First-principles data

1. In3GaSe2S2 [P3m1, no. 156]: DFT-LDA (remark: doubtful: the gap is so narrow that the bands may be inverted) electron effective mass m* 0.07 m₀
2. Ba3ZrTi2O9 [Pmm2, no. 25]: rev-vdW-DF2 electron effective mass m* 0.70 m₀
3. BaTiO2S [P4/mmm, no. 123]: DFT (PBEsol) electron effective mass m* 0.36 m₀
4. Li2ZrWO6 [R3, no. 146]: DFT (PBEsol) (remark: doubtful) electron effective mass m* 1.18 m₀